With optB86b-vdW, we obtain for Mg2S6TiZr (R3, no. 146) (under uniaxial strain of -2% in the [11-20] direction) a theoretical smallest direct gap of 1.271 eV. Calculations on Rb2PbSnCl6 (P4/mmm) with HSE06@PBE yield a theoretical smallest direct gap of 1.937 eV. With PBEsol+D3(BJ), we obtain for SiGe5N8 (Pm) (+2.25% shear strain between [010] and [001]) a theoretical smallest direct gap of 2.103 eV. With BLYP, we obtain for Al5N6Y (P4/mmm, no. 123) a theoretical smallest direct gap of 0.677 eV.